formula	symmetry	system	functional	remark	smallest-magnitude principal value of the ¹⁷O hyperfine tensor [MHz]	intermediate-magnitude principal value of the ¹⁷O hyperfine tensor [MHz]	principal component of A(¹⁷O) with the largest absolute value [MHz]	core-polarisation term of the isotropic ¹⁷O HFCC [MHz]
α-Al2O3	R-3c	Si on Al's site next to Zn on Al's site, charge +1, spin 1/2, about C1 symmetry, nucleus: O with 3 Al at 1.86 to 1.95 Å and 1 Zn at 2.07 Å, with the most spin	HSE06	-	6.68	6.76	-95.2	28.4
anatase TiO2	I4_1/amd, No. 141	chromium dopant on a titanium site, charge +1, spin 1/2, about Cs symmetry, nucleus: O with 1 Cr at 1.90 Å and 2 Ti at 1.96 to 1.98 Å, 1.9 Å from the atom with the most spin, mean of 2 alike	HSE06	-	5.98	-7.69	11.2	1.33
monoclinic Ga2O3	-	calcium dopant on a gallium site, charge +1, spin 1, on the Ga site with 6 O at a mean 2.00 Å, about C1 symmetry, nucleus: O with 3 Ga at 1.91 to 2.06 Å, 4.92 Å from the atom with the most spin	HSE06	-	-5.75	-5.87	-100	27.1
wurtzite ZnO	P6_3mc, No. 186	gallium–silver complex (Ga(Zn)–Ag(Zn)), charge +1, spin 1/2, about C1 symmetry, nucleus: O with 4 Zn at 1.97 to 2.02 Å, 3.04 Å from the atom with the most spin	HSE06	-	-6.21	-6.24	-13.5	1.77
monoclinic HfO2	P2_1/c, No. 14	titanium–lutetium complex (Ti(Hf)–Lu(Hf)), charge +2, spin 3/2, about C1 symmetry, nucleus: O with 2 Hf at 2.12 to 2.23 Å and 1 Lu at 2.29 Å, 5.08 Å from the atom with the most spin	HSE06	-	24.1	24.8	-94.9	33.9
hexagonal La2O3	P-3m1	Sb on La's site, charge -1, spin 1/2, about Cs symmetry, nucleus: O with 5 La at 2.43 to 2.82 Å, 2.8 Å from the atom with the most spin	HSE06	this charge is never the stable one	-13.0	-13.5	-35.3	5.98
monoclinic ZrO2	-	lead dopant on a zirconium site, charge +1, spin 1/2, about C1 symmetry, nucleus: O with 1 Pb at 2.09 Å and 2 Zr at 2.09 to 2.14 Å, 2.73 Å from the atom with the most spin	HSE06	-	1.66	1.81	-12.2	3.73
HfSiO4	I41/amd	P on Si's site next to Y on Hf's site, charge +1, spin 1/2, about Cs symmetry, nucleus: O with 1 Si at 1.59 Å, 1 Hf at 2.12 Å and 1 Y at 2.35 Å, 2.52 Å from the atom with the most spin	HSE06	-	3.69	4.20	-11.5	4.28
ZrSiO4	I41/amd	Al on Si's site next to a vacancy of O, charge 0, spin 1/2, about Cs symmetry, nucleus: O with 1 Si at 1.63 Å and 2 Zr at 2.07 to 2.28 Å, 5.51 Å from the atom with the most spin	HSE06	-	-10.1	-10.2	-12.7	0.32
quartz (SiO2)	P3_221, No. 154	iridium in an interstitial position, charge +2, spin 1/2, about C1 symmetry, nucleus: O with 2 Si at 1.62 to 1.64 Å, 2.78 Å from the atom with the most spin	HSE06	-	-8.36	-8.42	-21.8	3.26
ZrHfO4	Pc, No. 7	gallium–carbon complex (Ga(Hf)–C(O)), polar orthorhombic phase, Hf and Zr in alternate (001) planes, charge 0, spin 1/2, on the O site with 2 Hf and 1 Zr at a mean 2.11 Å, about C1 symmetry, nucleus: O with 1 Ga at 1.95 Å and 2 Zr at 2.02 to 2.10 Å, 2.96 Å from the atom with the most spin	HSE06	this charge is never the stable one	-5.20	-5.36	-13.2	1.86
periclase (MgO)	-	vacancy–fluorine complex (V(Mg)–F(O)), charge 0, spin 1/2, about C4v symmetry, nucleus: O with 5 Mg at 2.01 to 2.06 Å, 3.06 Å from the atom with the most spin, mean of 4 alike	HSE06	HSE06, which gave the structure, may spread the hole too far	1.96	1.96	-11.9	3.69
wurtzite AlN	-	oxygen–germanium complex (O(N)–Ge(Al)), charge +1, spin 1/2, about Cs symmetry, nucleus: O with 3 Al at 1.83 to 1.84 Å, part of the defect, 2.48 Å from the atom with the most spin	HSE06	this charge is never the stable one	-130	-130	-200	17.3
sinoite (Si2N2O)	-	carbon–boron complex (C(N)–B(Si)), charge -1, spin 1/2, about C1 symmetry, nucleus: O with 1 B at 1.49 Å and 1 Si at 1.59 Å, 2.56 Å from the atom with the most spin	HSE06	-	-9.77	-9.86	-23.5	3.41
α-quartz GeO2	P3_121, No. 152	nitrogen–hafnium complex (N(O)–Hf(Ge)), charge +1, spin 1, about C1 symmetry, nucleus: O with 1 Ge at 1.73 Å and 1 Hf at 1.90 Å, 2.88 Å from the atom with the most spin	HSE06	-	0.03	0.54	-3.85	1.10
c-In2O3	-	nitrogen–molybdenum complex (N(O)–Mo(In)), charge +1, spin 1/2, on the In site with 6 O at a mean 2.19 Å, about C1 symmetry, nucleus: O with 1 Mo at 2.00 Å and 3 In at 2.27 Å, 2.0 Å from the atom with the most spin	HSE06	-	2.91	4.02	-14.8	3.69